Compound & Space group & Case & Method & Remark & Result \\
\hline
monoclinic Mn$_2$Ru$_5$RhGa$_4$ & No. 8 & - & SevenNet-l3i5 (machine-learned potential) & not the ground state & frequency of the highest optical mode at Γ in the computed cell 232.1 cm-1; ΔE$_{mix}$ vs. Cmmm MnRh$_3$Ga$_2$ and Cmmm MnRu$_3$Ga$_2$ -9.830 meV per atom \\
tetragonal HfNiSi$_2$ & No. 129 & Fe$_{Ni}$, substitution level 1/8 & PBEsol & - & substitution energy E$_{sub}$ 0.18 eV \\